First-principles data

Crystal & System & Theory & Remark & Result \\
\hline
Co–Xe pair (neutral atoms, isolated) & lowest potential curve found, separated-atom asymptote set to zero & scalar-relativistic r²SCAN & not checked against measurements & interaction energy at a separation of 0.7 Å 681.1 eV; interaction energy at a separation of 0.8 Å 418.7 eV; interaction energy at a separation of 0.9 Å 257.3 eV \\
an isolated pair of neutral N and Cd atoms & lowest electronic state found, relative to the separate atoms & scalar-relativistic r²SCAN & not checked against measurements & interaction energy at a separation of 0.15 Å 10999.6 eV; interaction energy at a separation of 0.2 Å 6428.1 eV; interaction energy at a separation of 0.25 Å 4005.7 eV; interaction energy at a separation of 0.3 Å 2617.7 eV; interaction energy at a separation of 0.35 Å 1793.8 eV; interaction energy at a separation of 0.4 Å 1282.5 eV \\
Al–Y pair (neutral atoms, isolated) & lowest potential curve found, separated-atom asymptote set to zero & scalar-relativistic ωB97M-V & not checked against measurements & interaction energy at a separation of 1.8 Å 4.808 eV; interaction energy at a separation of 2 Å 2.196 eV; interaction energy at a separation of 2.2 Å 0.624 eV; interaction energy at a separation of 2.4 Å -0.475 eV \\
an isolated pair of neutral Ga and Se atoms & lowest electronic state found, relative to the separate atoms & scalar-relativistic ωB97M-V & not checked against measurements & interaction energy at a separation of 0.25 Å 10688.7 eV; interaction energy at a separation of 0.3 Å 7005.1 eV; interaction energy at a separation of 0.35 Å 4628.2 eV; interaction energy at a separation of 0.4 Å 3199.6 eV; interaction energy at a separation of 0.45 Å 2299.6 eV; interaction energy at a separation of 0.5 Å 1674.7 eV \\
Sr–Re pair (neutral atoms, isolated) & lowest potential curve found, separated-atom asymptote set to zero & scalar-relativistic Hartree-Fock & not checked against measurements; lacks spin-orbit coupling, which matters here & interaction energy at a separation of 1.8 Å 10.33 eV; interaction energy at a separation of 2 Å 6.096 eV; interaction energy at a separation of 2.2 Å 4.137 eV; interaction energy at a separation of 2.4 Å 2.787 eV; interaction energy at a separation of 2.6 Å 1.798 eV \\
Co–Zr pair (neutral atoms, isolated) & lowest potential curve found, separated-atom asymptote set to zero & scalar-relativistic ωB97M-V & not checked against measurements & interaction energy at a separation of 0.6 Å 970.5 eV; interaction energy at a separation of 0.7 Å 530.5 eV; interaction energy at a separation of 0.8 Å 292.2 eV; interaction energy at a separation of 0.9 Å 166.5 eV; interaction energy at a separation of 1 Å 97.15 eV; interaction energy at a separation of 1.1 Å 56.88 eV \\
Pd–La pair (neutral atoms, isolated) & lowest potential curve found, separated-atom asymptote set to zero & scalar-relativistic CCSD(T) & not checked against measurements & interaction energy at a separation of 1.2 Å 99.97 eV; interaction energy at a separation of 1.3 Å 61.47 eV; interaction energy at a separation of 1.4 Å 37.41 eV; interaction energy at a separation of 1.5 Å 22.16 eV; interaction energy at a separation of 1.6 Å 12.33 eV; interaction energy at a separation of 1.8 Å 2.010 eV \\
Ti–Pt pair (neutral atoms, isolated) & lowest potential curve found, separated-atom asymptote set to zero & scalar-relativistic r²SCAN & not checked against measurements; r2SCAN's free Ti atom has a configuration that isn't the lowest in CCSD(T); lacks spin-orbit coupling, which matters here & interaction energy at a separation of 1 Å 141.2 eV; interaction energy at a separation of 1.1 Å 85.19 eV; interaction energy at a separation of 1.2 Å 50.95 eV; interaction energy at a separation of 1.3 Å 29.48 eV; interaction energy at a separation of 1.4 Å 15.76 eV; interaction energy at a separation of 1.5 Å 7.240 eV \\